Formula; Space group; Functional; Electrical conductivity per relaxation time σ/τ of the undoped material at 900 K [×10¹⁸ per Ω m s]
Ag2CdSiSe4; I-42m; HSE06+SOC; 0.0014